First-principles data

crystal	space group	system	theory	remark	E_f [eV per atom]	experiment
SnSi3	#42	-	PET-OMAD-S (machine-learned potential)	-	0.2	-
Mo4Ti	#69	-	PET-OMAD-S (machine-learned potential)	-	0.0	-
In2SSe	Cm	-	PBEsol+D3	doubtful: it includes the strain energy of another functional's geometry	-0.5	-
NbWGeSi3	#6	-	optB88-vdW	-	-0.1	-
Ga2SeS	#187	-	PBE+D3(BJ)	-	-0.6	-
GeBi2Te4	#166	-	r2SCAN+rVV10	-	-0.2	formation enthalpy = -149.8 kJ/mol (298 K, EMF)
SnCrTe3	-	sheet	revTPSS	doubtful: it includes the strain energy of another functional's geometry	-0.2	-
AlInS3	#148	-	SCAN	doubtful: it includes the strain energy of another functional's geometry	-1.0	-
Ti2TaNbSi2Ge2	Pmm2	-	PW91	doubtful: it includes the strain energy of another functional's geometry	-0.4	-
NiCu4La	#65	-	LDA	-	-0.2	NiCu4La (P6/mmm): formation enthalpy = -93.3 kJ/mol (298 K)
LiNa3H4	#221	-	LDA	doubtful: it includes the strain energy of another functional's geometry	-0.3	-
VLaN2F2	#74	-	PBEsol	-	-2.1	-
Si2GeC	#186	-	r2SCAN	-	0.3	-
orthorhombic CrB	-	-	PBEsol	doubtful: it includes the strain energy of another functional's geometry	-0.6	formation enthalpy = -75.4 kJ/mol (orthorhombic)
LiCu2Sn	P63/mmc	-	LDA	-	-0.2	-
GaSc	#221	-	PBE	-	-0.6	-
Ru2CrZr	#123	-	RPBE	doubtful: it includes the strain energy of another functional's geometry	-0.2	-
PtPdSi2	#31	-	PBE	-	-0.6	-
Al3NP2	#6	-	r2SCAN	-	-0.8	-
SnBiSbTe4	P21/m	sheet, 1 layer	rev-vdW-DF2	-	-0.2	-
HgZnSeTe	P3m1	-	PBE+D3	doubtful: it includes the strain energy of another functional's geometry	-0.3	-
Mg5PbTeSSe4	#8	-	PBEsol	-	-1.0	-
Zn3CdSe2Te2	#35	-	r2SCAN	-	-0.7	-
CuNi2Ru2	#12	-	PBEsol	-	0.1	-
K4HfZrF12	C2	-	PBEsol	-	-3.4	-
VBiC2	#156	-	vdW-DF-cx	doubtful: it includes the strain energy of another functional's geometry	0.8	-
Al3AsSb2	P3m1	-	PBE+D3(BJ)	-	-0.2	-
Cs3RbAu7Sn2	R3m	-	PBEsol	-	-0.3	-
NbCoSn	F-43m	-	PET-OMat-S (machine-learned potential)	-	-0.3	-
ZrSi2N4	#11	-	PBEsol	-	-1.2	-
Ti4C2TeSe3	#38	-	optB88-vdW	-	-0.7	-
Ti2TaNbRu8Al4	I4/mmm	-	PBEsol	doubtful: it includes the strain energy of another functional's geometry	-0.7	-